HfPd6Al in Cmmm, P4/mmm order by BLYP -> density of states within about 0.4 eV of the Fermi energy 0.436 states/eV per atom